First-principles data

W$_4$Mo$_3$ [C2/m] was studied in HSE06, where its density of states N(E) averaged over approximately E$_F$ ± 0.4 eV equals 0.379 states/eV per atom.
Within HSE06, SrAgBiSe$_3$ [P2$_1$/m] is found to have a theoretical widest band gap in the vicinity of the Fermi level of 1.514 eV and a theoretical ε(lowest unoccupied) − ε(highest occupied) of 1.514 eV.
Sc$_3$Pt$_2$Sn$_3$(10$\bar{1}$0) [P$\bar{6}$2m] (19.3 Å thick film) was studied in HSE06, where its workfunction equals 3.90 eV.
Measurements on SnO2 (phase not stated) find a band gap of 3.6 eV (macroscopic bulk). Within sX-LDA, SnO$_2$ [Pnma] is found to have a theoretical band-gap energy of 2.46 eV.
Substitutional magnesium on the silver site in AgInP$_2$Se$_6$ [P$\bar{3}$1c] (1 out of 4) was studied in r²SCAN+D3(BJ), where its theoretical ε(lowest unoccupied) − ε(highest occupied) equals 0.000 eV.
Substitutional hafnium on the calcium site in CaCuPtGe$_2$ [I$\bar{4}$m2] (1 out of 5) was studied in mBEEF, where its density of states N(E) averaged over approximately E$_F$ ± 0.4 eV equals 0.413 states/eV per atom.
Within HSE06, neutral tin on the germanium site (site 4 of 5) in Sn$_2$Ge$_5$Se$_2$Te$_5$ [Cm] (vs. pure elements, 42 atoms/cell) (remark: doubtful: it includes the strain energy of another functional's geometry) is found to have a formation enthalpy of -0.36 eV.
Within GGA-PBEsol, cadmium incorporated on the gold sublattice (CdAu) in TmNi₄Au [F4̄3m] (substitution level 1/4) (remark: doubtful: the cells may be in different spin or electronic states, so their differences needn't come from the stated change) is found to have a density of states N(E) averaged over approximately E$_F$ ± 0.4 eV of 2.006 states/eV per atom, a spin polarisation in the vicinity of the Fermi level of -57.19 %, a cell spin magnetic moment of 10.02 Bohr magnetons and a largest local magnetic moment (spin contribution) of 1.575 Bohr magnetons.
A neutral vacant sodium site in NaPoSe$_2$ [I4$_1$/amd] (calculated in a cell of 32 atoms) was studied in r²SCAN, where its average outward relaxation of the first-neighbor shell around the defect equals 0.007 angstrom and its largest displacement magnitude among host-lattice atoms equals 0.055 angstrom.
A neutral Si vacancy (site 2 of 11) in Ge4Si11C [Cm] (32-atom cell) was studied in LDA, where its density of states N(E) averaged over approximately E$_F$ ± 0.4 eV equals 0.158 states/eV per atom.
La$_3$RuSn(010) [P2$_1$/m] (3.6 Å thick film) was studied in HISS, where its density of states N(E) averaged over approximately E$_F$ ± 0.2 eV equals 1.060 states/eV per atom.
FeCoHfSi$_2$(100) [I$\bar{4}$m2] (3.8 Å thick film) was studied in r²SCAN, where its magnetization M equals 0.59 Bohr magnetons per atom.
A neutral vacant niobium site in Ta$_2$NbRh$_2$Co$_7$ [P4mm] (calculated in a cell of 48 atoms) was studied in r²SCAN+rVV10, where its density of states N(E) averaged over approximately E$_F$ ± 0.4 eV equals 0.974 states/eV per atom.
Within r²SCAN+rVV10, InGaSTe [P$\bar{3}$m1] (remark: doubtful: it includes the strain energy of another functional's geometry) is found to have an E$_{form}$ of -0.46 eV/atom.
Within LDA, Ba$_2$Ta$_2$O$_7$ [C2/m] (remark: doubtful: it includes the strain energy of another functional's geometry) is found to have an E$_{form}$ of -3.20 eV/atom.
Hf$_3$Mn$_2$Fe(101) [P4/mmm] (11.8 Å thick film) was studied in GGA-PBEsol, where its magnetization M equals 0.39 Bohr magnetons per atom.
Within PET-OMat-S (machine-learned potential), substitutional aluminum on the tin site in Cd$_3$SnSe$_4$ [I$\bar{4}$2m] (1 out of 4) is found to have a substitutional energy of -0.81 eV.
Ba$_2$PtNi(11$\bar{2}$0) [R3m] (6.5 Å thick film) was studied in MACE-MPA-0 (machine-learned potential), where its E$_{surf}$ equals 0.45 J/m².
Within GGA-PBEsol, CaLa$_3$InSnGe$_4$ [Pm] is found to have a density of states N(E) averaged over approximately E$_F$ ± 0.4 eV of 0.436 states/eV per atom and an excess enthalpy over a mechanical mixture of P4/m La$_4$InSnGe$_4$ and P4/m Ca$_4$InSnGe$_4$ of -5.503 meV atom⁻¹.
Within GGA-PBEsol, Ti$_6$TaIn$_5$(010) [Cmmm] (13.1 Å thick film) is found to have a density of states N(E) averaged over approximately E$_F$ ± 0.2 eV of 1.088 states/eV per atom.
Within GGA-PBEsol, a neutral sulfur interstitial in Nb$_6$InS$_8$ [P3] (calculated in a cell of 30 atoms) is found to have a density of states N(E) averaged over approximately E$_F$ ± 0.4 eV of 0.313 states/eV per atom.
Ti$_{12}$Al$_6$C$_5$N [P$\bar{3}$1m] was studied in PET-OMat-S (machine-learned potential), where its transverse sound velocity v$_t$ of the polycrystalline aggregate equals 5.228 km/s and its elastic Debye temperature θ$_D$ equals 713.5 K.
Sn$_2$GeTeSe$_3$ [Cm] was studied in GGA-PBEsol, where its bulk modulus equals 47 GPa.
Within r²SCAN+SOC, substitutional gold on the silver site (next to 3 In and 6 Sr) in SrAgIn [P31m] (1 out of 9) (remark: doubtful: it includes the strain energy of another functional's geometry) is found to have a substitutional energy of -0.99 eV.
Within vdW-DF-cx, Re substituting for Ta in C40 TaSi2 [P6422] (1 in 18) (remark: doubtful: it includes the strain energy of another functional's geometry) is found to have a substitutional energy of 0.78 eV.
Substitutional cobalt on the platinum site in LaIr$_3$Pt$_2$ [P6/mmm] (1 out of 12) was studied in GGA-PBEsol, where its density of states N(E) averaged over approximately E$_F$ ± 0.4 eV equals 0.880 states/eV per atom, its spin polarisation in the vicinity of the Fermi level equals -5.39 %, its cell spin magnetic moment equals 0.918 Bohr magnetons and its largest local magnetic moment (spin contribution) equals 0.962 Bohr magnetons.
A neutral vacant scandium site (13-fold site) in Sc$_5$Pd$_4$Ge$_6$ [C2/m] (vs. pure elements, 30 atoms/cell) was studied in GGA-PBEsol, where its formation enthalpy equals 3.44 eV.
Within r²SCAN, Na$_5$GaGe$_2$ [P2$_1$/m] is found to have an a of 5.587 angstrom, a b-axis length of 9.227 angstrom and a lattice constant c of 8.240 angstrom.
Neutral indium on the gallium site (site 2 of 3) in InGa$_5$P$_6$ [Pmm2] (vs. pure elements, 24 atoms/cell) was studied in LDA (remark: doubtful: it includes the strain energy of another functional's geometry), where its formation enthalpy equals 0.37 eV.
In$_3$SnBi [C2/m] was studied in GGA-PBEsol, where its shortest interatomic contact equals 3.173 angstrom.
K3OBr [P4/mbm] was studied in mBEEF (remark: doubtful: it includes the strain energy of another functional's geometry), where its E$_{form}$ equals -1.54 eV/atom.
Substitutional indium on the niobium site in NbS [P3m1] (1 out of 18) was studied in HSEsol, where its density of states N(E) averaged over approximately E$_F$ ± 0.4 eV equals 0.503 states/eV per atom.